Computed values

α-quartz SiO₂(101̄0) with a vicinal silanol density of 7.6 nm⁻², etch step (*O)3SiF + HCl(g) → (*O)2SiClF + *OH (HCl breaking the Si-O back bond), 1.31 nm² surface cell
functional: transition-state theory on rev-vdW-DF2//r2SCAN+rVV10
remark: r2SCAN+rVV10 missed its lab check on barriers
log₁₀ of the barrier-crossing rate (s⁻¹ per free site) from the gas phase at 25 °C and 1 Torr: -25.4
log₁₀ of the barrier-crossing rate (s⁻¹ per free site) from the gas phase at 250 °C and 1 Torr: -13.7
log₁₀ of the barrier-crossing rate (s⁻¹ per free site) from the gas phase at 600 °C and 1 Torr: -7.4
log10 of the rate constant in s⁻¹ for reaction from the adsorbed state at 25 °C: -23.1
log10 of the rate constant in s⁻¹ for reaction from the adsorbed state at 250 °C: -8.1
log10 of the rate constant in s⁻¹ for reaction from the adsorbed state at 600 °C: -0.2